Crystal & Space group & Method & Mean Bader basin volume V$_{Bader}$ of Ba [Å3] & Mean Bader basin volume V$_{Bader}$ of Sr [Å3] & Mean Bader basin volume V$_{Bader}$ of Mg [Å3] & Mean Bader basin volume V$_{Bader}$ of I [Å3] \\
\hline
BaSr$_{2}$MgI$_{8}$ & P2/m & r²SCAN+rVV10 & 29.7 & 20.7 & 6.8 & 55.4 \\